At the r2SCAN level, the (011̄2) surface of rhombohedral GaLuF₆ (R3̄) shows a surface energy γ of 0.79 J m-2.

According to r2SCAN, the (202̄1) surface of hexagonal MoBeN₂ (P6₃mc) (remark: may be polar) has a surface energy γ of 2.54 J m-2.

According to r²SCAN+rVV10, the (1 0 1) surface of tetragonal Ca₄P₂O (I4̄2d) (remark: may be polar) has a surface energy γ of 0.79 J m-2.

At the r²SCAN+rVV10 level, the (0 0 1) surface of monoclinic Sn₂HfMg₂Se₈ (C2/m) shows a surface energy γ of 0.40 J m-2.

At the r²SCAN+rVV10 level, the (10-14) surface of NaAcS2 (R-3m) shows a surface energy γ of 0.54 J m-2.

According to r²SCAN+U+rVV10, the (100) surface of CuSiO3 (C2/m) has a surface energy γ of 0.33 J m-2.

At the r2SCAN level, the (1 1 0) surface of orthorhombic TaTi₂O₂N₃ (Cmcm) shows a surface energy γ of 1.02 J m-2.

At the r²SCAN+rVV10 level, the (0 0 1) surface of monoclinic Cu₇Cs (C2/m) shows a surface energy γ of 0.09 J m-2.